HSE06 on r²SCAN geometries predicts that an O atom (of a hydroxyl; neighbours Zn at 2.04 Å (which has 5 O), Ga at 2.06 Å (5 O), Zn at 2.15 Å (6 O); H at 0.972 Å; 0.97 Å from the defect) at interstitial H (charge -1; as a hydroxyl; nearest metals Zn at 2.5 Å, Zn at 2.6 Å, Ga at 2.7 Å, Zn at 2.8 Å and Ga at 3.2 Å) in a-InGaZnO4 model prepared by cooling at 3 K/ps (remark: such values missed their lab check; a learned potential made the glass; metals trap two of the electrons, and in HSE06 such forms are almost never as stable as charge +1; includes a lasting rearrangement of the glass) has a quadrupole coupling C_Q of ¹⁷O of -6.62 MHz and a field-gradient asymmetry η of 0.62.